First-principles data

a-InGaZnO4 model prepared by cooling at 270 K/ps, Zn atom (bonded to 4 O; to 3 O without the defect; 3.22 Å from the defect) at an O vacancy (charge 0; the missing O was bonded to 2 In and 1 Ga; nearest metals Ga at 1.1 Å, In at 2.0 Å, In at 3.0 Å, Zn at 3.2 Å and In at 3.6 Å) by LAK on r²SCAN geometries (remark: such values missed their lab check; a learned potential made the glass; includes a lasting rearrangement of the glass) -> ⁶⁷Zn quadrupole coupling constant (C_Q) 12.3 MHz